DFT results

DD-PBE0 on HSE06 geometries gives Fe_Zr in m-zirconium oxide (charge -2, spin 2, about C1 symmetry, nucleus: O with 3 Zr at 2.09 to 2.21 Å and 1 Fe at 2.29 Å, 2.29 Å from the atom with the most spin) a ¹⁷O isotropic hyperfine coupling constant of -6.79 MHz, an anisotropic part b of the ¹⁷O hyperfine interaction (A∥ = a_iso + 2b) of -1.70 MHz, an oxygen-17 quadrupole coupling constant (QCC) of 0.46 MHz and a site spin magnetisation (Voronoi-cell integration) of 0.029 electrons.
r²SCAN on HSE06 geometries predicts that the Mg_Hf–Ta_Hf pair in monoclinic hafnium dioxide (charge 0, spin 1/2, about C1 symmetry, nucleus: O with 1 Mg at 2.16 Å and 2 Hf at 2.17 to 2.23 Å, with the most spin) (remark: this charge is never the stable one; in a test radical the isotropic part was over 25% off the all-electron value) has a ¹⁷O isotropic hyperfine coupling constant of -91.2 MHz and an anisotropic part b of the ¹⁷O hyperfine interaction (A∥ = a_iso + 2b) of -117 MHz.
HSE06 gives Zn on Ga's site next to a vacancy of O in beta-Ga2O3 (C2/m) (charge 0, spin 1/2, on the O site with 3 Ga at a mean 1.91 Å and the Ga site with 6 O at a mean 2.00 Å, about C1 symmetry, nucleus: O with 3 Ga at 1.84 to 1.95 Å, 1.84 Å from the atom with the most spin) (remark: this charge is never the stable one) a ¹⁷O isotropic hyperfine coupling constant of -47.6 MHz, an anisotropic part b of the ¹⁷O hyperfine interaction (A∥ = a_iso + 2b) of -9.74 MHz, an oxygen-17 quadrupole coupling constant (QCC) of 6.74 MHz, a quadrupole asymmetry parameter of 0.15, a site spin magnetisation (Voronoi-cell integration) of 0.059 electrons and a net s-electron spin within the atom's projector augmented-wave sphere of 0.006 electrons.
PBEsol on HSE06 geometries gives Cr on La's site in hexagonal La2O3 (P-3m1) (charge -2, spin 5/2, about C1 symmetry, nucleus: O with 5 La at 2.42 to 2.80 Å, 3.0 Å from the atom with the most spin) (remark: this charge is never the stable one; the ground state is unsure) a ¹⁷O isotropic hyperfine coupling constant of -5.03 MHz, an anisotropic part b of the ¹⁷O hyperfine interaction (A∥ = a_iso + 2b) of -1.32 MHz, an oxygen-17 quadrupole coupling constant (QCC) of 0.72 MHz and a site spin magnetisation (Voronoi-cell integration) of 0.065 electrons.
PBEsol on HSE06 geometries predicts that Ag_In in bixbyite indium sesquioxide (charge -1, spin 1/2, on the In site with 6 O at a mean 2.19 Å, about C2 symmetry, nucleus: O with 1 Ag at 2.12 Å and 3 In at 2.15 to 2.20 Å, 2.12 Å from the atom with the most spin, mean of 2 alike) has a ¹⁷O isotropic hyperfine coupling constant of -50.9 MHz, an anisotropic part b of the ¹⁷O hyperfine interaction (A∥ = a_iso + 2b) of -21.7 MHz and a site spin magnetisation (Voronoi-cell integration) of 0.138 electrons.
PBEsol on HSE06 geometries gives Ca on Al's site in alpha-Al2O3 (R-3c) (charge 0, spin 1/2, about C1 symmetry, nucleus: O with 4 Al at 1.87 to 2.15 Å and 1 O at 2.12 Å, 2.12 Å from the atom with the most spin) a ¹⁷O isotropic hyperfine coupling constant of -36.1 MHz, an anisotropic part b of the ¹⁷O hyperfine interaction (A∥ = a_iso + 2b) of -58.7 MHz, an oxygen-17 quadrupole coupling constant (QCC) of -5.56 MHz and a site spin magnetisation (Voronoi-cell integration) of 0.365 electrons.
DD-PBE0 on HSE06 geometries gives the N_O–Si_Y pair in cubic yttrium(III) oxide (charge +3, spin 1/2, on the Y site with 6 O at a mean 2.28 Å, about C1 symmetry, nucleus: O with 4 Y at 2.22 to 2.35 Å, 3.12 Å from the atom with the most spin) a ¹⁷O isotropic hyperfine coupling constant of -1.58 MHz, an anisotropic part b of the ¹⁷O hyperfine interaction (A∥ = a_iso + 2b) of -1.28 MHz, an oxygen-17 quadrupole coupling constant (QCC) of 0.63 MHz and a site spin magnetisation (Voronoi-cell integration) of 0.006 electrons.
DD-PBE0 on HSE06 geometries predicts that the Al_Si–F_O pair in zircon-type hafnium orthosilicate (charge +1, spin 1/2, about C1 symmetry, nucleus: O with 1 Si at 1.63 Å and 2 Hf at 2.11 to 2.31 Å, 2.76 Å from the atom with the most spin) has a ¹⁷O isotropic hyperfine coupling constant of -5.18 MHz, an anisotropic part b of the ¹⁷O hyperfine interaction (A∥ = a_iso + 2b) of -6.06 MHz, an oxygen-17 quadrupole coupling constant (QCC) of 3.03 MHz and a site spin magnetisation (Voronoi-cell integration) of 0.032 electrons.
r²SCAN on HSE06 geometries predicts that Mg on Hf's site next to interstitial H in HfZrO4 (Pc) (polar orthorhombic phase, Hf and Zr in alternate (001) planes, charge 0, spin 1/2, about C1 symmetry, nucleus: O with 1 Hf at 2.00 Å, 1 Zr at 2.10 Å and 1 Mg at 2.13 Å, 2.65 Å from the atom with the most spin) (remark: this charge is never the stable one; in a test radical the isotropic part was over 25% off the all-electron value) has a ¹⁷O isotropic hyperfine coupling constant of -13.0 MHz and an anisotropic part b of the ¹⁷O hyperfine interaction (A∥ = a_iso + 2b) of -11.8 MHz.
PBEsol on HSE06 geometries gives Os_Si in alpha-quartz silicon dioxide (charge +2, spin 1, about C2 symmetry, nucleus: O with 2 Si at 1.58 to 1.63 Å, 4.1 Å from the atom with the most spin, mean of 2 alike) (remark: the ground state is unsure) a ¹⁷O isotropic hyperfine coupling constant of -1.04 MHz, an anisotropic part b of the ¹⁷O hyperfine interaction (A∥ = a_iso + 2b) of -0.59 MHz, an oxygen-17 quadrupole coupling constant (QCC) of -4.92 MHz and a site spin magnetisation (Voronoi-cell integration) of 0.006 electrons.
PBEsol on HSE06 geometries gives S on O's site in MgO (Fm-3m) (charge +3, spin 1/2, about C1 symmetry, nucleus: O with 6 Mg at 2.08 to 2.17 Å, 3.35 Å from the atom with the most spin) (remark: this charge is never the stable one) a ¹⁷O isotropic hyperfine coupling constant of -0.90 MHz, an anisotropic part b of the ¹⁷O hyperfine interaction (A∥ = a_iso + 2b) of -3.76 MHz and a site spin magnetisation (Voronoi-cell integration) of 0.023 electrons.
HSE06 predicts that the Al_Si–Hᵢ pair in zircon-type ZrSiO₄ (charge +1, spin 1/2, about C1 symmetry, nucleus: O with 1 Si at 1.63 Å and 2 Zr at 2.13 to 2.34 Å, 2.68 Å from the atom with the most spin) has a ¹⁷O isotropic hyperfine coupling constant of -10.0 MHz, an anisotropic part b of the ¹⁷O hyperfine interaction (A∥ = a_iso + 2b) of -10.5 MHz, an oxygen-17 quadrupole coupling constant (QCC) of 3.10 MHz, a quadrupole asymmetry parameter of 0.63, a site spin magnetisation (Voronoi-cell integration) of 0.058 electrons and a net s-electron spin within the atom's projector augmented-wave sphere of 0.002 electrons.
DD-PBE0 on HSE06 geometries predicts that Cu on Zn's site next to S on O's site in wurtzite ZnO (P63mc) (charge 0, spin 1/2, about Cs symmetry, nucleus: O with 4 Zn at 1.97 to 1.98 Å, 5.4 Å from the atom with the most spin) has a ¹⁷O isotropic hyperfine coupling constant of -4.13 MHz, an anisotropic part b of the ¹⁷O hyperfine interaction (A∥ = a_iso + 2b) of -1.23 MHz and a site spin magnetisation (Voronoi-cell integration) of 0.007 electrons.
PBEsol on HSE06 geometries gives the Al_Ge–P_Ge pair in α-quartz germanium oxide (charge +1, spin 1/2, about C1 symmetry, nucleus: O with 1 Al at 1.71 Å and 1 Ge at 1.73 Å, 2.7 Å from the atom with the most spin) (remark: HSE06, which gave the structure, may spread the hole too far) a ¹⁷O isotropic hyperfine coupling constant of -8.77 MHz, an anisotropic part b of the ¹⁷O hyperfine interaction (A∥ = a_iso + 2b) of -27.5 MHz, an oxygen-17 quadrupole coupling constant (QCC) of -4.58 MHz and a site spin magnetisation (Voronoi-cell integration) of 0.181 electrons.